| Compound | Symmetry | Theory | Density of states at the Fermi energy [per eV per atom] |
|---|---|---|---|
| Ni15Zn4Sn | P4/mmm | r2SCAN meta-GGA | 0.65 |
| cubic Ag7Ge | Fm-3m, No. 225 | r2SCAN meta-GGA | 0.27 |